First-principles data

CrVMoO₆ (Pmn2₁)
functional: r²SCAN+U
largest atomic moment: 2.38 μB
magnetisation: 0.63 T
lead of parallel spins over the best other order: 9 meV per magnetic atom

CuVF₇ (P2₁/m)
functional: r²SCAN+U
largest atomic moment: 0.72 μB
magnetisation: 0.00 T
lead of parallel spins over the best other order: -119 meV per magnetic atom

Eu₃In₂P₄ (Pnnm)
functional: r²SCAN+rVV10
largest atomic moment: 6.80 μB
magnetisation: 1.10 T
size of the spin polarisation at Fermi level: 71 %
lead of parallel spins over the best other order: 11 meV per magnetic atom

MgFeMo₂O₈ (C2/m)
functional: r²SCAN+U
largest atomic moment: 3.45 μB
magnetisation: 0.00 T
lead of parallel spins over the best other order: -3 meV per magnetic atom

manganese trifluoride (MnF₃) (P2₁/c)
functional: r²SCAN+U
largest atomic moment: 3.34 μB
magnetisation: 0.90 T
lead of parallel spins over the best other order: 9.2 meV per magnetic atom
expt.: MnF3 (monoclinic, C2/c): ordered moment = 4 μB (for Mn, neutron diffraction)

Li₂VCoAs₂ (P4̄m2)
functional: r2SCAN
largest atomic moment: 1.61 μB
magnetisation: 0.00 T
size of the spin polarisation at Fermi level: 100 %
lead of parallel spins over the best other order: -50 meV per magnetic atom

NaRuIrO₆ (P2₁/m)
functional: r2SCAN
largest atomic moment: 1.06 μB
magnetisation: 0.00 T
size of the spin polarisation at Fermi level: 0.0 %
lead of parallel spins over the best other order: -49 meV per magnetic atom

Cs₃Cr₂Br₉ (R3m)
functional: PBE
largest atomic moment: 2.74 μB
magnetisation: 0.00 T
lead of parallel spins over the best other order: -2 meV per magnetic atom

Sr₂MgMn₂P₂O₂ (R3̄m)
functional: r2SCAN
largest atomic moment: 3.69 μB
magnetisation: 0.00 T
size of the spin polarisation at Fermi level: 0.0 %
lead of parallel spins over the best other order: -391 meV per magnetic atom

CoPt₂Zn (I4/mmm)
functional: PBE
largest atomic moment: 1.87 μB
magnetisation: 0.46 T
size of the spin polarisation at Fermi level: 65 %
lead of parallel spins over the best other order: 68 meV per magnetic atom

MnRhPtZn (P4mm)
functional: r2SCAN
remark: the magnetic order is undecided
largest atomic moment: 3.95 μB
magnetisation: 0.00 T
size of the spin polarisation at Fermi level: 0.0 %
lead of parallel spins over the best other order: -4 meV per magnetic atom

Mn₂Ir₂Al (I4/mmm)
functional: r2SCAN
largest atomic moment: 3.82 μB
magnetisation: 0.00 T
size of the spin polarisation at Fermi level: 0.0 %
lead of parallel spins over the best other order: -346 meV per magnetic atom

RbBiFe2O5 (Pbcn)
functional: r²SCAN+rVV10
largest atomic moment: 3.48 μB
magnetisation: 0.00 T
lead of parallel spins over the best other order: -405 meV per magnetic atom

NiMn₁₂Cl₂₁F₅ (P1)
functional: r²SCAN+U+rVV10
remark: the magnetic order is undecided
largest atomic moment: 4.48 μB
magnetisation: 0.85 T
lead of parallel spins over the best other order: 0.0 meV per magnetic atom

Mn4FeOs (Cmmm)
functional: r2SCAN
remark: the magnetic order is undecided
largest atomic moment: 3.60 μB
magnetisation: 0.00 T
size of the spin polarisation at Fermi level: 0.0 %

RhIrO₄ (Cmmm)
functional: r2SCAN
remark: the magnetic order is undecided
largest atomic moment: 0.16 μB
magnetisation: 0.08 T
size of the spin polarisation at Fermi level: 27 %
lead of parallel spins over the best other order: 3.1 meV per magnetic atom

Cs₈Co₂Se₆I₃ (P1)
functional: r²SCAN+rVV10
remark: the magnetic order is undecided
largest atomic moment: 2.31 μB
magnetisation: 0.00 T
lead of parallel spins over the best other order: -17 meV per magnetic atom

MgMnCo₄ (F4̄3m)
functional: r2SCAN
largest atomic moment: 3.81 μB
magnetisation: 1.64 T
size of the spin polarisation at Fermi level: 58 %
lead of parallel spins over the best other order: 164 meV per magnetic atom

NaCa₃FeO₅ (C2/m)
functional: r²SCAN+U
remark: the magnetic order is undecided
largest atomic moment: 4.01 μB
magnetisation: 0.00 T
lead of parallel spins over the best other order: 0.0 meV per magnetic atom

FePdCl₆ (C2)
functional: r²SCAN+U+rVV10
largest atomic moment: 4.02 μB
magnetisation: 0.00 T
lead of parallel spins over the best other order: -9 meV per magnetic atom

vanadium monoxide (VO) (Amm2)
functional: r²SCAN+U+rVV10
largest atomic moment: 2.13 μB
magnetisation: 0.00 T
lead of parallel spins over the best other order: -470 meV per magnetic atom

Sm₄Fe₃PdO₁₂ (P2₁/c)
functional: r2SCAN
remark: 4f moments left out
largest atomic moment: 3.77 μB
magnetisation: 0.00 T
lead of parallel spins over the best other order: -176 meV per magnetic atom

Fe2NiPd2Pt3 (Pmm2)
functional: r2SCAN
largest atomic moment: 3.56 μB
magnetisation: 1.02 T
size of the spin polarisation at Fermi level: 52 %
lead of parallel spins over the best other order: 10 meV per magnetic atom

NaMn2O4 (C2/m)
functional: r2SCAN
largest atomic moment: 3.82 μB
magnetisation: 0.00 T
lead of parallel spins over the best other order: -40 meV per magnetic atom